DFT results

Ho2O2Se (space group I4/mmm) / r2SCAN, on the structure from r2SCAN / high-frequency dielectric constant calculated with r2SCAN 5.58